Within r2SCAN, CaPd3P2 (space group C2/m) is found to have a shear modulus of 44.5 GPa, a Young's modulus of 119 GPa, a Poisson ratio of 0.34, a density of 7.04 g/cm³, a hydrostatic bulk modulus of 121 GPa and a universal anisotropy index of 0.35. Within r²SCAN+rVV10, Rb2CaThSe4 (space group P2/m) is found to have an elastic constant (C44) of 24.1 GPa, an elastic constant (C55) of 23.1 GPa, an elastic constant (C66) of 23.4 GPa, an elastic constant (C15) of -9.3 GPa, an elastic constant (C25) of 9.2 GPa and an elastic constant (C35) of -0.7 GPa.